Simulation summary

Mg2BiN (P63/mmc, no. 194) / r²SCAN, from the Fermi surface / mean plasma frequency 6.28 eV
CuMoO4 (C2/c) / r²SCAN+U / density 3.88 g/cm³
Mg3MoO6 (R3, no. 146) / HSE06 / theoretical band gap 3.99 eV
ScPt2In2 (P63/mmc) / r²SCAN / magnetic moment 0.00 μB per atom
Lu3GaN (Pm-3m) / r²SCAN / volume 19.2 Å³ per atom
LiBe2AlS4 (Pna21, no. 33) / evGW0 / theoretical band gap 5.88 eV
RaSiO3 (P212121) / DD-r²SCANH with spin-orbit coupling / excess of the least direct gap over the band gap by DD-r2SCANH 0.15 eV
Y3Te4 (Pm-3m), (110) surface / r²SCAN+rVV10 / work function 3.49 eV